Compound; Space group; Theory; Electronic DOS in a window of about ±0.2 eV centered on the Fermi energy [states/eV per atom]; G_Hill [GPa]; VRH Young's modulus [GPa]; ν_H
Ge2SSeTe2; Pm, No. 6; rVV10; 0.092; 14.71; 35.90; 0.220